Simulation summary

## bcc Fe, Ge_Fe
RPBE results
solute local moment: -0.1 Bohr magnetons
defect-induced magnetic moment change ΔM: -0.9 Bohr magnetons